First-principles data

Formula, Space group, Theory, Theoretical electronic band gap [eV]
triclinic K₂NiSiSe₄, #1, HSE, 2.09
orthorhombic U₂Co₅B₄, #69, r²SCAN, 0.00
monoclinic calcium bromide, #15, HSE, 5.81
UMn2Si2, I4/mmm, r²SCAN, 0.00
orthorhombic Ba₃SrCuO₅, #59, r²SCAN, 1.08
Na2Be2AsP, P4mm, r²SCAN, 1.85
hexagonal Ni₃Pd₃Si₂B, #189, r²SCAN, 0.00
Cs2InSbI6, Fm-3m, HSE, 0.00